Calculated properties

N1 S1 Zr2 in P63/mmc, fixed Zr2CS cell by DFT-PBEsol -> density of electronic states g(E) within roughly 0.2 eV on either side of the Fermi level 0.407 states/eV per atom
Hf2ZrTi3Al6 in C2/m by DFT (r2SCAN) -> crystallographic density Dx 5.971 g/cm^3, ⟨dNN⟩ 2.893 Å, cell parameter a 10.12 Å, length of lattice vector b 5.803 Å, c-axis length 7.136 Å, lattice parameter β (conventional cell) 90.54 deg
Cs1 F5 Rb1 Sb1 in Amm2, +1.6% (100) biaxial strain by DSH -> calculated energy gap 8.57 eV
Al1 Ga1 In2 Te4 in I-42m by r²SCAN+SOC -> formation energy per atom -0.41 eV per atom
TiSn3S8 in R-3m by BLYP -> cell volume per atom 26.0 Å^3/atom
Na2 O4 Si1 Sr1 in I-42m by DFT (r2SCAN) -> cell volume per atom 13.1 Å^3/atom
Hf1 Pt1 S2 in R-3m by DFT-PBEsol -> formation energy per atom -0.87 eV per atom
Cs2RbInF4 in P2/m by HSE12s -> elastic Debye temperature θD 165.2 K
Ca1 H6 Ir1 Rb1 in F-43m by WC (remark: doubtful) -> hole conductivity effective mass (directional harmonic mean) 8.339 mₑ
Fe2 O5 in C2/m by hybrid DFT (HSE06) (remark: not the ground state) -> magnetic moment 0.99 μB per atom
Ga3Al2N2P3 in I-4m2 by hybrid DFT (HSE06) -> calculated energy gap 0.78 eV
Cd2 Cu1 In1 S4 in I-42m by DFT-PBEsol -> G_Hill 21.64 GPa, isotropic Young's modulus in the Voigt–Reuss–Hill (VRH) scheme 58.71 GPa, second-order elastic constant C11 83.12 GPa, second-order elastic constant C12 59.28 GPa, second-order elastic constant C13 60.16 GPa
Cu3SbTe4 in I-42m by DFT (LDA) (remark: without LO-TO splitting) -> highest optical phonon frequency at Γ 204 cm-1
Ag1 Er1 S2 in R-3m by DFT-PBEsol -> cell volume per atom 19.9 Å^3/atom
Pd5 Sn7 in I4mm, uniaxial strain ∥ [100]: -3% by optB88-vdW -> density of electronic states g(E) within roughly 0.4 eV on either side of the Fermi level 0.384 states/eV per atom
Se1 Te2 Zn3 in P63mc by r²SCAN+D4 -> me* 0.14 mₑ